First-principles data

- Ag6GeO8Se [#141]: DFT (r2SCAN) r.m.s. amplitude of thermal vibration of O along the c-axis at T = 298 K 0.127 Å, u_rms of O perpendicular to c at 298 K 0.120 Å
- KSrAsO4·8H2O [I41md], holes: r²SCAN with spin–orbit coupling (remark: The holes are so heavy that they may hop rather than move in bands, which the calculation assumes) max. power factor/τ (T = 300 K) 2.8 ×10¹⁰ W/(m K² s), max. power factor/τ (T = 600 K) 2.4 ×10¹⁰ W/(m K² s), max. power factor/τ (T = 900 K) 1.8 ×10¹⁰ W/(m K² s)
- ordered CuAlTe0.5S1.5 [#5], T = 300 K: DFT (r2SCAN) cubic-to-harmonic force ratio in percent at classical thermal displacements 20, percentage of the inverse lifetime of heat-carrying phonons due to four-phonon collisions 13, 100 × κC/(κP + κC) 2
- La2MgTiO6 [P21/c]: DFT (r2SCAN) phonon cutoff frequency 712 cm^-1, average phonon frequency 330 cm^-1, equivalent Debye temperature for the first phonon frequency moment 633 K, maximum phonon gap width Δω_max 30 cm^-1, vibrational zero-point energy 61.4 meV per atom, constant-volume specific heat capacity at 298 K 0.443 J/g·K